First-principles data

With ωB97M-V/C-PCM//B3LYP-D4, we obtain for the cleavage of the Hf-O bond in Hf(OH)₃-OSi(OH)₃ (a model cluster for Hf silicate) by aqueous H₃PO₄ (explicit solvation by 3 further H2O, 1 mol dm⁻³ etchant, mechanism in which the metal first coordinates the new ligand) (remark: this method missed its lab check; the change with temperature is unreliable; the metal has fewer neighbors than in many solids, so may react far more easily than its film; the metal may hold too few waters; ωB97M-V's barriers on metals are below measured ones; forms with a further bridge, which can be much lower, were left out) a common logarithm of the transition-state theory (TST) rate per bond per second in 1 molar etchant at 80 °C of 4.6 and a common logarithm of the transition-state theory (TST) rate per bond per second in 1 molar etchant at 160 °C of 6.0.
With r2SCAN-D4/SMD//B3LYP-D4, we obtain for the aqueous SiCl(OH)₂-Cl + HF₂⁻ reaction (Si-Cl bond broken) (with 3 extra explicit water molecules and 1 M etchant, via an associative route) (remark: this method missed its lab check; the change with temperature is unreliable) a common logarithm of the transition-state theory (TST) rate per bond per second in 1 molar etchant at 80 °C of 7.4.
Calculations on the aqueous oxidation of the In-As bond of In(OH)2(H2O)-AsH2 (a cluster model of InAs) by H2O2 with H3O⁺ (3 further explicit waters, etchant at 1 mol/L, its parts already together, multistep oxidation) with r2SCAN-D4/SMD//B3LYP-D4 (remark: this method missed its lab check; the change with temperature is unreliable; B3LYP-D4 and ωB97M-V disagree, so the saddle may be misplaced; the metal has fewer neighbors than in many solids, so may react far more easily than its film; the metal may hold too few waters; ωB97M-V's barriers on metals are below measured ones) yield a per-bond log10 TST rate (rate in s⁻¹) for 1 M preassociated etchant at T = 80 °C of 2.4.
Calculations on water attack on cluster-modeled GaN (Ga(OH)₂(H₂O)-NHGa(OH)₂(H₂O)) with Ga-N bond rupture in aqueous solution (microsolvated by 3 additional waters, hydrolysis in pure water) with r2SCAN-D4/SMD//B3LYP-D4 (remark: this method missed its lab check; the change with temperature is unreliable; the metal has fewer neighbors than in many solids, so may react far more easily than its film; the metal may hold too few waters; ωB97M-V's barriers on metals are below measured ones; forms with a further bridge, which can be much lower, were left out) yield a log₁₀(k_TST/s⁻¹) per bond (pure H₂O, 80 °C) of 4.0 and a log₁₀(k_TST/s⁻¹) per bond (pure H₂O, 160 °C) of 4.9.
Calculations on the aqueous cleavage of the Ge-O bond of Ge(OH)3-OSiH3 (a cluster model of SiGe's oxide) by NH2OH (by its O) (with 3 extra explicit water molecules and 1 M etchant, via an associative route) with r2SCAN-D4/SMD//B3LYP-D4 (remark: this method missed its lab check; the change with temperature is unreliable) yield a common logarithm of the transition-state theory (TST) rate per bond per second in 1 molar etchant at 80 °C of 4.0.
With PBE0-D3(BJ)/SMD//B3LYP-D4, we obtain for the splitting of the silicon model compound Si(OH)₃-SiH₃ at the Si-Si bond by the F⁻ anion in water (1 further explicit water, etchant at 1 mol/L, associative path) (remark: this method missed its lab check; the change with temperature is unreliable; with so few waters the separated reactants lie too high, so the etchant seems too reactive) a common logarithm of the transition-state theory (TST) rate per bond per second in 1 molar etchant at 80 °C of 8.7.
With LC-ωPBE-D3(BJ)/SMD//B3LYP-D4, we obtain for Ge–Si bond cleavage in GeH₂(OH)-SiH₃ (a cluster model of SiGe) by HF in aqueous solution (3 more waters included explicitly, 1 mol dm⁻³ etchant, proceeds directly with no adduct) (remark: this method missed its lab check; the change with temperature is unreliable; ωB97M-V's barriers for Ge and SiGe are far above those from measured etch rates) a common logarithm of the transition-state theory (TST) rate per bond per second in 1 molar etchant at 80 °C of -11.8.
With ωB97M-V/C-PCM//B3LYP-D4, we obtain for the aqueous oxidation of the Si-H bond of SiHF2-H by HO2⁻ (3 further explicit waters, etchant at 1 mol/L, multistep oxidation) (remark: this method missed its lab check; the change with temperature is unreliable; probably too high, as this functional overestimates saddles with a long O-O bond) a common logarithm of the transition-state theory (TST) rate per bond per second in 1 molar etchant at 80 °C of -0.1.
With ωB97M-V/C-PCM//B3LYP-D4, we obtain for the aqueous WO₂(OH)-OWO₂OH + H₂PO₄⁻ reaction (W–O cleavage, WO₃ cluster model) (explicit solvation by 3 further H2O, 1 mol dm⁻³ etchant, mechanism in which the metal first coordinates the new ligand) (remark: this method missed its lab check; the change with temperature is unreliable; the metal has fewer neighbors than in many solids, so may react far more easily than its film; the metal may hold too few waters; ωB97M-V's barriers on metals are below measured ones; forms with a further bridge, which can be much lower, were left out) a common logarithm of the transition-state theory (TST) rate per bond per second in 1 molar etchant at 80 °C of 4.3 and a common logarithm of the transition-state theory (TST) rate per bond per second in 1 molar etchant at 160 °C of 5.9.
Calculations on the aqueous oxidation of the Si-H bond of Si(GeH3)(SiH3)2-H (a cluster model of SiGe) by H2O2 (3 further explicit waters, etchant at 1 mol/L, one-step oxidation) with LC-ωPBE-D3(BJ)/SMD//B3LYP-D4 (remark: this method missed its lab check; the change with temperature is unreliable; B3LYP-D4 and ωB97M-V disagree, so the saddle may be misplaced) yield a common logarithm of the transition-state theory (TST) rate per bond per second in 1 molar etchant at 80 °C of -18.8.
Calculations on the aqueous cleavage of the Si-N bond of Si(NH2)2F-NHSiH3 (a cluster model of silicon nitride) by water (helped by H2SO4) (3 further explicit waters, etchant at 1 mol/L, its parts already together, associative path) with ωB97M-V/C-PCM//B3LYP-D4 (remark: this method missed its lab check; the change with temperature is unreliable; probably overstates the barrier, as another protonated group would leave first; ωB97M-V's Si-N barriers are far below those from measured etch rates) yield a per-bond log10 TST rate (rate in s⁻¹) for 1 M preassociated etchant at T = 80 °C of -0.8 and a per-bond log10 TST rate (rate in s⁻¹) for 1 M preassociated etchant at T = 160 °C of 1.7.
Calculations on the aqueous oxidation of the Ga-As bond of GaCl2(H2O)-AsH2 (a cluster model of GaAs) by Br2 (3 further explicit waters, etchant at 1 mol/L, multistep oxidation) with r2SCAN-D4/SMD//B3LYP-D4 (remark: this method missed its lab check; the change with temperature is unreliable; the metal has fewer neighbors than in many solids, so may react far more easily than its film; the metal may hold too few waters; ωB97M-V's barriers on metals are below measured ones) yield a common logarithm of the transition-state theory (TST) rate per bond per second in 1 molar etchant at 80 °C of -0.9.
With r2SCAN-D4/SMD//B3LYP-D4, we obtain for Si–Ge bond cleavage in SiH₂(OH)-Ge(SiH₃)₃ (a cluster model of SiGe) by F⁻ in aqueous solution (with 3 extra explicit water molecules and 1 M etchant, via an associative route) (remark: this method missed its lab check; the change with temperature is unreliable; ωB97M-V's barriers for Ge and SiGe are far above those from measured etch rates) a common logarithm of the transition-state theory (TST) rate per bond per second in 1 molar etchant at 80 °C of 5.0.
Calculations on the aqueous cleavage of the Si-O bond of SiF2-O in the ring SiF2O(SiH2O)2 (a cluster model of strained SiO2) by HF with H3O⁺ (microsolvated by 3 additional H2O, c(preassociated etchant) = 1 mol/L, associative path) with r2SCAN-D4/SMD//B3LYP-D4 (remark: this method missed its lab check; the change with temperature is unreliable) yield a per-bond log10 TST rate (rate in s⁻¹) for 1 M preassociated etchant at T = 80 °C of 2.3.
With PBE0-D3(BJ)/SMD//B3LYP-D4, we obtain for the oxidation of the Ge–H bond in the SiGe cluster model GeH(SiH₃)F–H by HO₂⁻ in water (1 M etchant, +3 explicit H2O, multi-step oxidation) (remark: this method missed its lab check; the change with temperature is unreliable; ωB97M-V's barriers for Ge and SiGe are far above those from measured etch rates) a common logarithm of the transition-state theory (TST) rate per bond per second in 1 molar etchant at 80 °C of -2.3.
With DLPNO-CCSD(T)/CBS//B3LYP-D4 plus ωB97M-V/SMD solvation, we obtain for Si–O bond cleavage in Si(OSiH₃)F₂-OSiH₃ (a cluster model of SiO₂) by HCl in aqueous solution (microsolvated by 3 additional H2O, c(preassociated etchant) = 1 mol/L, associative path) (remark: this method missed its lab check; the change with temperature is unreliable) a per-bond log10 TST rate (rate in s⁻¹) for 1 M preassociated etchant at T = 80 °C of -3.9.